Simulation summary

Q: What does PBEsol give for MgSnGeO3 [Cm] (remark: doubtful: the cell and its end members may not have kept one structure)?
A: The mixing enthalpy with respect to C2/m MgSn2O3 and C2/m MgGe2O3 is 12.75 meV/atom.